Calculated properties

1. NiSi2 [Fm-3m], free-standing 1.55 nm thick (111) film, 15 atomic layers, both faces Si-terminated and cut 0.78 Å above the next Ni layer, 300 K, current along [1-21]: RPBE on rescaled r2SCAN geometries (remark: not checked against measurements) ballistic electrical conductance per unit transverse length 10.2 G₀/nm, ballistic Landauer conductance per cross-sectional area G/A 0.500 ×10¹⁵ S/m², ratio of ballistic conductance per cross-sectional area to that of the bulk 0.805, conductivity ratio σ/σ_bulk assuming equal, constant relaxation times 0.676
2. molybdenum phosphide (MoP) [P6̄m2], freestanding 0.84-nm-thick (101̄0)-oriented thin film, 6 atomic layers, unlike faces with the top one P-terminated, with 9.7 Cl atoms/nm² adsorbed in an ordered layer on the top face, 300 K, current along [1-210]: r2SCAN meta-GGA (remark: not checked against measurements; the adsorbed atoms are so close that they probably repel and overlap) ballistic Landauer conductance per unit width at μ − EF = -0.2 eV 6.28 G₀/nm, ballistic Landauer conductance per unit width at μ − EF = -0.1 eV 6.38 G₀/nm, ballistic Landauer conductance per unit width at μ − EF = +0.1 eV 7.73 G₀/nm, ballistic Landauer conductance per unit width at μ − EF = +0.2 eV 6.87 G₀/nm
3. cobalt monosilicide (CoSi) [P2₁3], freestanding 0.66-nm-thick (100)-oriented thin film, 12 atomic layers, both faces Co/Si-terminated and cut 0.87 Å above the next Co/Si layer, with 5.2 N atoms/nm² adsorbed in an ordered layer on the top face, 300 K, current along the more conductive in-plane <100> axis: PBEsol on rescaled r2SCAN geometries (remark: not checked against measurements; functionals differ widely on its moments) ballistic electrical conductance per unit transverse length 2.50 G₀/nm, ballistic Landauer conductance per cross-sectional area G/A 0.294 ×10¹⁵ S/m², ratio of ballistic conductance per cross-sectional area to that of the bulk 3.89, conductivity ratio σ/σ_bulk assuming equal, constant relaxation times 2.51, majority-spin ballistic conductance fraction G_maj/(G_maj + G_min) 46 %, ballistic conductance relative to the clean film along the same crystal direction 0.733
4. RuAl [Pm-3m], free-standing 1.05 nm thick (110) film, 5 atomic layers, with 7.9 F atoms/nm² adsorbed in an ordered layer on the top face, 300 K, current along [001]: r2SCAN meta-GGA (remark: not checked against measurements; magnetic here, unlike the bulk, perhaps spuriously; functionals differ widely on its moments) ballistic Landauer conductance per unit width at μ − EF = -0.2 eV 16.6 G₀/nm, ballistic Landauer conductance per unit width at μ − EF = -0.1 eV 15.1 G₀/nm, ballistic Landauer conductance per unit width at μ − EF = +0.1 eV 13.2 G₀/nm, ballistic Landauer conductance per unit width at μ − EF = +0.2 eV 11.7 G₀/nm
5. nickel monosilicide (NiSi) [Pnma], freestanding 0.77-nm-thick (100)-oriented thin film, 12 atomic layers, both faces Si-terminated and cut 0.87 Å above the next Ni layer, 300 K, current along [010]: r2SCAN meta-GGA (remark: not checked against measurements) ballistic electrical conductance per unit transverse length 6.48 G₀/nm, ballistic Landauer conductance per cross-sectional area G/A 0.654 ×10¹⁵ S/m², ratio of ballistic conductance per cross-sectional area to that of the bulk 1.15, conductivity ratio σ/σ_bulk assuming equal, constant relaxation times 0.781
6. tungsten carbide (WC) [P6̄m2], freestanding 4.97-nm-thick (0001)-oriented thin film, 35 atomic layers, both faces W-terminated, 300 K, current along [11-20]: PBEsol on rescaled r2SCAN geometries (remark: not checked against measurements) ballistic electrical conductance per unit transverse length 20.8 G₀/nm, ballistic Landauer conductance per cross-sectional area G/A 0.326 ×10¹⁵ S/m², ratio of ballistic conductance per cross-sectional area to that of the bulk 1.07, conductivity ratio σ/σ_bulk assuming equal, constant relaxation times 1.08
7. trimolybdenum silicide (Mo₃Si) [Pm3̄n], freestanding 0.46-nm-thick (111)-oriented thin film, 7 atomic layers, both faces Si-terminated, 300 K, current along [1-21]: PBEsol on rescaled r2SCAN geometries (remark: not checked against measurements) ballistic electrical conductance per unit transverse length 1.85 G₀/nm, ballistic Landauer conductance per cross-sectional area G/A 0.315 ×10¹⁵ S/m², ratio of ballistic conductance per cross-sectional area to that of the bulk 0.403, conductivity ratio σ/σ_bulk assuming equal, constant relaxation times 0.0978
8. ruthenium monosilicide (RuSi) [Pm3̄m], freestanding 1.9-nm-thick (100)-oriented thin film, 13 atomic layers, both faces Si-terminated, 300 K, current along [010]: RPBE on rescaled r2SCAN geometries (remark: not checked against measurements) ballistic Landauer conductance per unit width at μ − EF = -0.2 eV 14.3 G₀/nm, ballistic Landauer conductance per unit width at μ − EF = -0.1 eV 16.0 G₀/nm, ballistic Landauer conductance per unit width at μ − EF = +0.1 eV 14.6 G₀/nm, ballistic Landauer conductance per unit width at μ − EF = +0.2 eV 12.6 G₀/nm
9. CoAl [Pm-3m], free-standing 1.2 nm thick (110) film, 6 atomic layers, with 8.9 O atoms/nm² adsorbed in an ordered layer on the top face, 300 K, current along [1-10]: DFT (PBEsol) (remark: not checked against measurements) ballistic electrical conductance per unit transverse length 4.54 G₀/nm, ballistic Landauer conductance per cross-sectional area G/A 0.294 ×10¹⁵ S/m², ratio of ballistic conductance per cross-sectional area to that of the bulk 0.673, conductivity ratio σ/σ_bulk assuming equal, constant relaxation times 0.352, ballistic conductance relative to the clean film along the same crystal direction 0.694
10. iridium (Ir) [Fm3̄m], freestanding 0.77-nm-thick (100)-oriented thin film, 4 atomic layers, 300 K, current along [001]: PBEsol on rescaled r2SCAN geometries (remark: not checked against measurements) ballistic electrical conductance per unit transverse length 22.2 G₀/nm, ballistic Landauer conductance per cross-sectional area G/A 2.24 ×10¹⁵ S/m², ratio of ballistic conductance per cross-sectional area to that of the bulk 1.09, conductivity ratio σ/σ_bulk assuming equal, constant relaxation times 0.760
11. cobalt disilicide (CoSi₂) [Fm3̄m], freestanding 1.84-nm-thick (111)-oriented thin film, 18 atomic layers, both faces Si-terminated and cut 0.77 Å above the next Co layer, with 8.2 H atoms/nm² adsorbed in an ordered layer on the top face, 300 K, current along [10-1]: RPBE on rescaled r2SCAN geometries (remark: not checked against measurements) ballistic electrical conductance per unit transverse length 16.0 G₀/nm, ballistic Landauer conductance per cross-sectional area G/A 0.665 ×10¹⁵ S/m², ratio of ballistic conductance per cross-sectional area to that of the bulk 0.849, conductivity ratio σ/σ_bulk assuming equal, constant relaxation times 0.660, ballistic conductance relative to the clean film along the same crystal direction 0.835
12. cobalt (Co) [P6₃/mmc], freestanding 0.49-nm-thick (112̄0)-oriented thin film, 4 atomic layers, 300 K, current along [1-100]: r2SCAN on rescaled PBEsol geometries (remark: not checked against measurements) ballistic Landauer conductance per unit width at μ − EF = -0.2 eV 7.60 G₀/nm, ballistic Landauer conductance per unit width at μ − EF = -0.1 eV 7.65 G₀/nm, ballistic Landauer conductance per unit width at μ − EF = +0.1 eV 6.89 G₀/nm, ballistic Landauer conductance per unit width at μ − EF = +0.2 eV 7.90 G₀/nm
13. tantalum phosphide (TaP) [I4₁md], freestanding 1.74-nm-thick (112)-oriented thin film, 16 atomic layers, unlike faces with the top one Ta-terminated, 300 K, current along [1-10]: r2SCAN meta-GGA (remark: not checked against measurements; magnetic here, unlike the bulk, perhaps spuriously; functionals differ widely on its moments) ballistic electrical conductance per unit transverse length 3.01 G₀/nm, ballistic Landauer conductance per cross-sectional area G/A 0.134 ×10¹⁵ S/m², ratio of ballistic conductance per cross-sectional area to that of the bulk 2.48, conductivity ratio σ/σ_bulk assuming equal, constant relaxation times 0.724, majority-spin ballistic conductance fraction G_maj/(G_maj + G_min) 46 %
14. RhAl [Pm-3m], free-standing 0.77 nm thick (111) film, 9 atomic layers, both faces Al-terminated, 300 K, current along [1-21]: r2SCAN meta-GGA (remark: not checked against measurements) ballistic electrical conductance per unit transverse length 5.70 G₀/nm, ballistic Landauer conductance per cross-sectional area G/A 0.571 ×10¹⁵ S/m², ratio of ballistic conductance per cross-sectional area to that of the bulk 1.34, conductivity ratio σ/σ_bulk assuming equal, constant relaxation times 1.28
15. nickel monoaluminide (NiAl) [Pm3̄m], freestanding 0.74-nm-thick (111)-oriented thin film, 9 atomic layers, both faces Al-terminated, with 7.1 O atoms/nm² adsorbed in an ordered layer on the top face, 300 K, current along [10-1]: r2SCAN meta-GGA (remark: not checked against measurements) ballistic electrical conductance per unit transverse length 4.44 G₀/nm, ballistic Landauer conductance per cross-sectional area G/A 0.463 ×10¹⁵ S/m², ratio of ballistic conductance per cross-sectional area to that of the bulk 0.450, conductivity ratio σ/σ_bulk assuming equal, constant relaxation times 0.360, ballistic conductance relative to the clean film along the same crystal direction 0.482
16. silver (Ag) [Fm3̄m], freestanding 1.16-nm-thick (110)-oriented thin film, 8 atomic layers, 300 K, current along [1-10]: RPBE on rescaled r2SCAN geometries (remark: not checked against measurements) ballistic Landauer conductance per unit width at μ − EF = -0.2 eV 13.2 G₀/nm, ballistic Landauer conductance per unit width at μ − EF = -0.1 eV 13.6 G₀/nm, ballistic Landauer conductance per unit width at μ − EF = +0.1 eV 13.9 G₀/nm, ballistic Landauer conductance per unit width at μ − EF = +0.2 eV 13.9 G₀/nm
17. Al [Fm-3m], free-standing 2.96 nm thick (110) film, 21 atomic layers, 300 K, current along [1-10]: r2SCAN meta-GGA (remark: not checked against measurements) ballistic Landauer conductance per unit width at μ − EF = -0.2 eV 45.7 G₀/nm, ballistic Landauer conductance per unit width at μ − EF = -0.1 eV 46.6 G₀/nm, ballistic Landauer conductance per unit width at μ − EF = +0.1 eV 47.1 G₀/nm, ballistic Landauer conductance per unit width at μ − EF = +0.2 eV 46.5 G₀/nm
18. CuAl2 [I4/mcm], free-standing 1.84 nm thick (110) film, 17 atomic layers, both faces Al-terminated and cut 1.35 Å above the next Al layer, with 4.9 F atoms/nm² adsorbed in an ordered layer on the top face, 300 K, current along [001]: PBEsol on rescaled r2SCAN geometries (remark: not checked against measurements) ballistic electrical conductance per unit transverse length 15.1 G₀/nm, ballistic Landauer conductance per cross-sectional area G/A 0.634 ×10¹⁵ S/m², ratio of ballistic conductance per cross-sectional area to that of the bulk 0.554, conductivity ratio σ/σ_bulk assuming equal, constant relaxation times 0.370, ballistic conductance relative to the clean film along the same crystal direction 0.730
19. osmium (Os) [P6₃/mmc], freestanding 0.47-nm-thick (101̄0)-oriented thin film, 4 atomic layers, both faces Os-terminated and cut 0.79 Å above the next layer, 300 K, current along [1-210]: PBEsol on rescaled r2SCAN geometries (remark: not checked against measurements) ballistic electrical conductance per unit transverse length 8.92 G₀/nm, ballistic Landauer conductance per cross-sectional area G/A 1.46 ×10¹⁵ S/m², ratio of ballistic conductance per cross-sectional area to that of the bulk 1.23, conductivity ratio σ/σ_bulk assuming equal, constant relaxation times 0.854
20. molybdenum disilicide (MoSi₂) [I4/mmm], freestanding 0.59-nm-thick (101)-oriented thin film, 6 atomic layers, both faces Si-terminated and cut 0.99 Å above the next Mo layer, with 7.4 Cl atoms/nm² adsorbed in an ordered layer on the top face, 300 K, current along [010]: RPBE on rescaled r2SCAN geometries (remark: not checked against measurements; the adsorbed atoms are so close that they probably repel and overlap) ballistic electrical conductance per unit transverse length 2.93 G₀/nm, ballistic Landauer conductance per cross-sectional area G/A 0.380 ×10¹⁵ S/m², ratio of ballistic conductance per cross-sectional area to that of the bulk 3.41, conductivity ratio σ/σ_bulk assuming equal, constant relaxation times 2.51, ballistic conductance relative to the clean film along the same crystal direction 0.593
21. tantalum arsenide (TaAs) [I4₁md], freestanding 1.8-nm-thick (112)-oriented thin film, 16 atomic layers, unlike faces with the top one Ta-terminated, 300 K, current along [11-1]: RPBE on rescaled r2SCAN geometries (remark: not checked against measurements; functionals differ widely on its moments) ballistic electrical conductance per unit transverse length 3.90 G₀/nm, ballistic Landauer conductance per cross-sectional area G/A 0.166 ×10¹⁵ S/m², ratio of ballistic conductance per cross-sectional area to that of the bulk 6.67, conductivity ratio σ/σ_bulk assuming equal, constant relaxation times 3.37, majority-spin ballistic conductance fraction G_maj/(G_maj + G_min) 45 %
22. copper (Cu) [Fm3̄m], freestanding 0.62-nm-thick (111)-oriented thin film, 3 atomic layers, 300 K, current along [1-21]: r2SCAN meta-GGA (remark: not checked against measurements) ballistic electrical conductance per unit transverse length 9.52 G₀/nm, ballistic Landauer conductance per cross-sectional area G/A 1.19 ×10¹⁵ S/m², ratio of ballistic conductance per cross-sectional area to that of the bulk 1.06, conductivity ratio σ/σ_bulk assuming equal, constant relaxation times 1.04
23. rhodium metal (Rh) [Fm3̄m], freestanding 0.4-nm-thick (110)-oriented thin film, 3 atomic layers, 300 K, current along [001]: PBEsol + non-self-consistent spin-orbit coupling on rescaled r2SCAN geometries (remark: not checked against measurements; functionals differ widely on its moments; run without spin, though it may be magnetic) ballistic electrical conductance per unit transverse length 6.72 G₀/nm, ballistic Landauer conductance per cross-sectional area G/A 1.30 ×10¹⁵ S/m², ratio of ballistic conductance per cross-sectional area to that of the bulk 0.554, conductivity ratio σ/σ_bulk assuming equal, constant relaxation times 0.253
24. gold (Au) [Fm3̄m], freestanding 1.86-nm-thick (100)-oriented thin film, 9 atomic layers, 300 K, current along [011]: RPBE on rescaled r2SCAN geometries (remark: not checked against measurements) ballistic Landauer conductance per unit width at μ − EF = -0.2 eV 20.3 G₀/nm, ballistic Landauer conductance per unit width at μ − EF = -0.1 eV 20.4 G₀/nm, ballistic Landauer conductance per unit width at μ − EF = +0.1 eV 20.5 G₀/nm, ballistic Landauer conductance per unit width at μ − EF = +0.2 eV 20.9 G₀/nm
25. Mo [Im-3m], free-standing 0.16 nm thick (100) film, 1 atomic layer, 300 K, current along [011]: PBEsol on rescaled r2SCAN geometries (remark: not checked against measurements; the relaxation wasn't fully converged) ballistic electrical conductance per unit transverse length 4.69 G₀/nm, ballistic Landauer conductance per cross-sectional area G/A 2.32 ×10¹⁵ S/m², ratio of ballistic conductance per cross-sectional area to that of the bulk 1.88, conductivity ratio σ/σ_bulk assuming equal, constant relaxation times 0.952, majority-spin ballistic conductance fraction G_maj/(G_maj + G_min) 73 %
26. titanium nitride (TiN) [Fm3̄m], freestanding 0.75-nm-thick (110)-oriented thin film, 5 atomic layers, 300 K, current along [1-10]: RPBE on rescaled r2SCAN geometries (remark: not checked against measurements) ballistic electrical conductance per unit transverse length 8.40 G₀/nm, ballistic Landauer conductance per cross-sectional area G/A 0.861 ×10¹⁵ S/m², ratio of ballistic conductance per cross-sectional area to that of the bulk 0.700, conductivity ratio σ/σ_bulk assuming equal, constant relaxation times 0.452
27. tantalum (Ta) [Im3̄m], freestanding 1.81-nm-thick (111)-oriented thin film, 19 atomic layers, 300 K, current along [1-21]: r2SCAN meta-GGA (remark: not checked against measurements; magnetic here, unlike the bulk, perhaps spuriously; functionals differ widely on its moments) ballistic electrical conductance per unit transverse length 14.1 G₀/nm, ballistic Landauer conductance per cross-sectional area G/A 0.603 ×10¹⁵ S/m², ratio of ballistic conductance per cross-sectional area to that of the bulk 0.351, conductivity ratio σ/σ_bulk assuming equal, constant relaxation times 0.170, majority-spin ballistic conductance fraction G_maj/(G_maj + G_min) 54 %
28. tantalum nitride (TaN) [P6̄m2], freestanding 0.73-nm-thick (112̄0)-oriented thin film, 5 atomic layers, 300 K, current along [1-100]: RPBE on rescaled r2SCAN geometries (remark: not checked against measurements; functionals differ widely on its moments; very sensitive to the Fermi level) ballistic Landauer conductance per unit width at μ − EF = -0.2 eV 3.01 G₀/nm, ballistic Landauer conductance per unit width at μ − EF = -0.1 eV 2.45 G₀/nm, ballistic Landauer conductance per unit width at μ − EF = +0.1 eV 0.966 G₀/nm, ballistic Landauer conductance per unit width at μ − EF = +0.2 eV 1.60 G₀/nm
29. platinum (Pt) [Fm3̄m], freestanding 0.68-nm-thick (111)-oriented thin film, 3 atomic layers, 300 K, current along [1-21]: DFT (PBEsol) (remark: not checked against measurements) ballistic Landauer conductance per unit width at μ − EF = -0.2 eV 17.9 G₀/nm, ballistic Landauer conductance per unit width at μ − EF = -0.1 eV 18.1 G₀/nm, ballistic Landauer conductance per unit width at μ − EF = +0.1 eV 14.3 G₀/nm, ballistic Landauer conductance per unit width at μ − EF = +0.2 eV 14.1 G₀/nm
30. titanium disilicide (TiSi₂) [Fddd], freestanding 0.64-nm-thick (001)-oriented thin film, with a the shortest axis and c the longest, 3 atomic layers, with 5.1 Cl atoms/nm² adsorbed in an ordered layer on the top face, 300 K, current along [100]: RPBE on rescaled r2SCAN geometries (remark: not checked against measurements) ballistic electrical conductance per unit transverse length 4.52 G₀/nm, ballistic Landauer conductance per cross-sectional area G/A 0.542 ×10¹⁵ S/m², ratio of ballistic conductance per cross-sectional area to that of the bulk 0.820, conductivity ratio σ/σ_bulk assuming equal, constant relaxation times 0.370, ballistic conductance relative to the clean film along the same crystal direction 0.873
31. scandium trialuminide (Al₃Sc) [Pm3̄m], freestanding 3.07-nm-thick (111)-oriented thin film, 13 atomic layers, 300 K, current along [1-21]: r2SCAN meta-GGA (remark: not checked against measurements) ballistic electrical conductance per unit transverse length 14.5 G₀/nm, ballistic Landauer conductance per cross-sectional area G/A 0.366 ×10¹⁵ S/m², ratio of ballistic conductance per cross-sectional area to that of the bulk 0.651, conductivity ratio σ/σ_bulk assuming equal, constant relaxation times 0.459